DFT results

According to r²SCAN, tetragonal Ag₂CaO₄ (I4₁/a, No. 88) (T = 300 K) has a cubic anharmonicity of the forces at classical thermal amplitudes as a percentage of the harmonic term of 16, a four-phonon percentage of the total scattering rate of heat-carrying phonons of 4 and a percentage of lattice thermal conductivity from wave-like tunnelling of 3.